* mercury zinc selenide HgZn3Se4 (space group Cm): PBE lattice constant a 7.159 Å, b-axis lattice constant 4.137 Å, unit cell dimension c 13.66 Å, mass per unit volume 5.848 g/cm³, average distance from each atom to its closest neighbor 2.509 Å, avg. distance from Hg to its 4 NNs 2.659 Å
* wurtzite ZnS (space group P63mc): PBE lattice constant a 3.846 Å, unit cell dimension c 6.307 Å [experimental value: a = 3.85, c = 6.29 Å (wurtzite)]